Simulation summary

- isolated neutral Ne–Pt diatomic system, lowest-energy electronic solution found, head-on encounter, energy as ECM: scalar-relativistic Hartree-Fock (remark: not checked against measurements; lacks spin-orbit coupling, which matters here) minimum interatomic separation R_min in a collision at 1 eV 2.104 Å, minimum interatomic separation R_min in a collision at 3 eV 1.796 Å, minimum interatomic separation R_min in a collision at 10 eV 1.475 Å, minimum interatomic separation R_min in a collision at 30 eV 1.233 Å, minimum interatomic separation R_min in a collision at 100 eV 0.975 Å
- isolated neutral Cr–Bi diatomic system, lowest-energy electronic solution found, head-on encounter, energy as ECM: scalar-relativistic PBE0 (remark: not checked against measurements; lacks spin-orbit coupling, which matters here) minimum interatomic separation R_min in a collision at 1 eV 2.063 Å, minimum interatomic separation R_min in a collision at 3 eV 1.939 Å, minimum interatomic separation R_min in a collision at 10 eV 1.722 Å, minimum interatomic separation R_min in a collision at 30 eV 1.469 Å, minimum interatomic separation R_min in a collision at 100 eV 1.173 Å
- isolated neutral Re–Pb diatomic system, lowest-energy electronic solution found, head-on encounter, energy as ECM: scalar-relativistic ωB97M-V (remark: not checked against measurements; lacks spin-orbit coupling, which matters here) minimum interatomic separation R_min in a collision at 1 eV 2.136 Å, minimum interatomic separation R_min in a collision at 3 eV 2.027 Å, minimum interatomic separation R_min in a collision at 10 eV 1.829 Å, minimum interatomic separation R_min in a collision at 30 eV 1.593 Å, minimum interatomic separation R_min in a collision at 100 eV 1.297 Å
- isolated neutral Xe–Ba diatomic system, lowest-energy electronic solution found, head-on encounter, energy as ECM: scalar-relativistic r²SCAN (remark: not checked against measurements) minimum interatomic separation R_min in a collision at 1000 eV 0.755 Å, minimum interatomic separation R_min in a collision at 3000 eV 0.539 Å